Simulation summary

Compound  System  Theory  Remark  pre-exponential factor at 300 °C [s⁻¹]
inward diffusion of F at the Si-terminated (021) face of the C49 phase of TiSi<sub>2</sub>  axes a < c < b, the most weakly bound atom of an adsorbed layer of 4.9 F atoms/nm² (4 per cell), with the others left on the surface, from its most stable site on the surface to that up to 2.37 Å deep  rev-vdW-DF2  not checked against measurements; the real surface would probably be partly covered by its own adatoms; rough, as the saddle is mainly a motion of other atoms; the saddle leads to a state with a displaced host atom  1.4e+12